When CoClF₂ in No. 2 is calculated with r2SCAN+U+rVV10, the net magnetic moment μ is 0.00 μB per atom.
We ran r2SCAN on ZrCoCuSi₂ in No. 119 and found that its d(log moment)/d(log volume) is 1.84 and its bulk modulus is 168 GPa.
When Mg3Au4In7 in C2/m is calculated with r2SCAN, the DOS at the Fermi level (SOC included) is 0.33 per eV per atom.
When C₁₅H₁₁ClLiN₃O₄ in No. 2 is calculated with r2SCAN+rVV10 shifted to the HSE06 gap, the direct-transition absorption onset at α = 1 × 10⁴ cm⁻¹ is 3.67 eV, the calculated onset–gap separation (E_onset − E_gap) is 0.06 eV, the direct-transition absorption onset at α = 10 × 10⁴ cm⁻¹ is 3.69 eV, the α at 589 nm (direct transitions only) is 0.00 per μm and the ideal solar cell efficiency η (thickness L = 0.5 μm, direct absorption) is 0.6 %.
We ran r2SCAN on LaRu₃Ga₂ in No. 191 and found that its occupation n_5d per La atom is 2.1, its lanthanum 5d band centre (filled states only, Fermi level at zero) is -2.54 eV, its occupation n_4f per La atom is 0.2, its lanthanum 4f band centre (filled states only, Fermi level at zero) is -1.62 eV, its occupation n_4d per Ru atom is 7.3 and its ruthenium 4d band centre (filled states only, Fermi level at zero) is -2.28 eV.
We ran r2SCAN on Cu3MgTe4 in P-43m and found that its mean Cu Bader volume is 16.8 Å^3, its mean Mg Bader volume is 6.0 Å^3 and its mean Te Bader volume is 35.4 Å^3.
We ran HSE06 on MgCdSnF₆ in No. 149 and found that its calculated direct gap E_g^dir is 4.67 eV, its calculated band-gap energy (incl. SOC) is 4.40 eV and its calculated minimum vertical band gap in the presence of SOC is 4.65 eV.
We ran r2SCAN on La₃Pd₃Cu₂ in No. 63 and found that its free-carrier plasma energy without interband screening is 2.32 eV, its minimum Drude plasma frequency over polarization directions is 1.83 eV, its lowest plasmon excitation energy is 10.02 eV, its plasmonic FOM (−Re ε/Im ε) at 633 nm is 0.22, its solar absorptance of an opaque sample is 43 % and its visible light transmittance of a 10 nm film is 33 %.
We ran r2SCAN+rVV10 on KBrF in No. 139 and found that its occupation n_3p per K atom is 6.0, its VBM-referenced center of mass of the occupied K 3p partial DOS is -11.56 eV, its occupation n_4p per Br atom is 5.0, its VBM-referenced center of mass of the occupied Br 4p partial DOS is -2.27 eV, its occupation n_2p per F atom is 5.8 and its VBM-referenced center of mass of the occupied F 2p partial DOS is -2.31 eV.
When TlUSe2F in P21/m is calculated with r2SCAN+rVV10, the V/N is 28.1 A^3/atom.
When YAuS₂ in No. 194 is calculated with r2SCAN+rVV10, the mean Y Bader volume is 14.5 Å^3, the mean Au Bader volume is 32.9 Å^3 and the mean S Bader volume is 28.9 Å^3.
We ran r2SCAN on Ba₂NiAsN in No. 123 and found that its spontaneous magnetization is 0.012 T and its spin polarization at E_F is 2 %.
We ran r2SCAN+rVV10 on KTbGeS₄ in No. 4 (remark: 4f levels left out) and found that its linear pressure coefficient of E_g is -59.5 meV/GPa, its calculated ∂E_g/∂(ln V) is 1.67 eV, its calculated dE_g^dir/d ln V is 0.28 eV and its bulk modulus is 28.1 GPa.
When Ti₄CoSb₂ in No. 140 is calculated with r2SCAN, the unsigned quadrupole coupling constant (QCC) of Co is 8.09 MHz, the highest ν_NQR(Co) is 1.73 MHz, the zz component of the Sb electric-field-gradient tensor in its principal axis system is 6.16 ×10²¹ V/m², the EFG asymmetry parameter η at the Sb site is 0.35, the unsigned quadrupole coupling constant (QCC) of Sb is 80.9 MHz and the highest ν_NQR(Sb) is 23.7 MHz.
When Rb₂K₂OCl₂ in No. 139 is calculated with r2SCAN+rVV10, the mean Bader charge on rubidium atoms is 0.82 e, the mean Bader charge on potassium atoms is 0.80 e, the mean Bader charge on oxygen atoms is -1.51 e and the mean Bader charge on chlorine atoms is -0.87 e.
When BaNiPuSe₃ in No. 63 is calculated with r2SCAN+rVV10, the nickel site moment is -0.77 μ_B and the plutonium site moment is 4.61 μ_B.